r2SCAN+D3(BJ) run on Zr3S2Se4 in No. 12 finished: volume = 24.8 Å³ per atom
DFT (r2SCAN) run on La3IrSn3Ge2 in P-62m finished: volume = 25.2 Å³ per atom
DFT-PBEsol run on Ta-Ni compound TaNi5 in No. 12 finished: volume = 11.4 Å³ per atom
PET-OMat-S (machine-learned potential) run on Pb2MgGeS4 in No. 25 finished: volume = 23.2 Å³ per atom
PET-OMat-S (machine-learned potential) run on BeTl2SiTe4 in No. 121 finished: volume = 30.6 Å³ per atom
PET-MAD-S 1.6 (machine-learned potential) run on HfTiGaSi2 (hafnium titanium gallium silicide) in No. 8 finished: volume = 15.9 Å³ per atom
DFT (r2SCAN) run on FeIn3 in P42/mnm finished: volume = 20.9 Å³ per atom
SevenNet-0 (machine-learned potential) run on RbMg4As3 in P4/mmm finished: volume = 26.6 Å³ per atom
DFT (LDA) run on Li2TlICl2 in No. 121 finished: volume = 24.5 Å³ per atom
r2SCAN+D3(BJ)-ATM run on Rh-Pd compound RhPd5 in No. 65 finished: volume = 14.6 Å³ per atom
PET-MAD-S 1.6 (machine-learned potential) run on HfZrIn2N4 (hafnium zirconium indium nitride) in No. 74 finished: volume = 12.4 Å³ per atom
vdW-DF3-opt2 run on Au2AsPO8 in P-4 finished: volume = 13.2 Å³ per atom
DFT-PBEsol run on cubic titanium trialuminide finished: volume = 15.4 Å³ per atom
DFT (r2SCAN) run on HfZrGe2O8 in No. 44 finished: volume = 11.0 Å³ per atom
PET-OMat-S (machine-learned potential) run on Sc4Au3Cu in P4/mmm finished: volume = 19.1 Å³ per atom
DFT-PBEsol run on ZrRuNiIn in F-43m finished: volume = 15.9 Å³ per atom